Computed values

compound & symmetry & system & theory & remark & result \\
\hline
iridium aluminum silicide IrAl$_{6}$Si$_{2}$ & P$\bar{6}$2m & - & mBEEF & doubtful: it includes the strain energy of another functional's geometry & ΔE$_{f}$ -0.29 eV atom⁻¹ \\
Pd2AuZn & P4/mmm & neutral Pd-on-Zn antisite, 32-atom cell & r2SCAN+SOC & - & DOS within ~0.4 eV of E$_{F}$ 0.312 states/eV per atom \\
MoNiCu intermetallic & P$\bar{6}$m2 & - & r²SCAN & - & ΔE$_{f}$ 0.07 eV atom⁻¹ \\
Ta5W4 & I4/mmm & (110) surface, 6.8 Å film & r²SCAN & - & surface energy per unit area 2.99 J m⁻² \\
CsRbMgCrH$_{6}$ & P3m1 & - & r2SCANh & - & volume 16.7 Å^3/atom \\
calcium iron oxide Ca$_{3}$FeO & Pm$\bar{3}$m & - & r2SCAN-L & - & volume 21.8 Å^3/atom \\
chalcopyrite CuGaTe$_{2}$ & - & (110)-oriented surface, 8.5 Å thick & PBEsol & - & average distance from each atom to its closest neighbor 2.531 angstrom; height difference between the highest and lowest nuclei in the film 6.992 angstrom; min. internuclear distance 2.474 angstrom \\
Pd$_{6}$CuZn$_{2}$ intermetallic & Fmmm & neutral Cu antisite on the Pd site (next to 2 Cu, 8 Pd and 2 Zn), 27-atom supercell, elemental reference states & HSE06 & doubtful: it includes the strain energy of another functional's geometry & formation enthalpy 0.07 eV \\
cobalt chromium arsenide CoCrAs$_{2}$ & Pmn2$_{1}$ & (100)-oriented surface, 3.5 Å thick & HSE06 & - & E$_{vac}$ − E$_{F}$ 4.91 eV \\
TiMo$_{2}$ intermetallic & P$\bar{3}$m1 & (11$\bar{2}$0)-oriented surface, 8.8 Å thick & LDA & doubtful: it includes the strain energy of another functional's geometry & surface energy per unit area 2.90 J m⁻² \\
Co$_{3}$Ag$_{2}$Al intermetallic & C2/m & (100)-oriented surface, 8.1 Å thick & r²SCAN & - & net spin moment 0.89 μ_B/atom \\
V2Pd9Ni & P4/mmm & Ag substituting for Pd (site 2 of 4), 1 in 36 & PBEsol & - & DOS within ~0.4 eV of E$_{F}$ 1.186 states/eV per atom; spin polarization ratio near the Fermi energy 27.01 %; total spin moment per cell 1.591 Bohr magnetons; maximum local spin moment 0.510 Bohr magnetons \\